Calculated properties

We ran r2SCAN+rVV10 on a rearranged form of amorphous Al2O3 with F, after adsorbing 3.6 HF per nm² (1.11 nm² cell) (remark: a rebuilt layer, which a real surface needn't reach; from a provisional projection; one patch of a glass that a learned potential made) and found that its average ICOHP of intact back bonds to F and O before modification, for surface Al that bonds to 2 added F is -5.34 eV and its ICOHP averaged over the intact back bonds from surface Al carrying 2 added F to its F and O neighbors, after modification is -5.52 eV.